## cubic Ba2YMoO6 in Fm-3m, cubic, Sn_Mo, 1-in-4 replacement
PET-OMAD-S (machine-learned potential) results
energy of substitution: 0.69 eV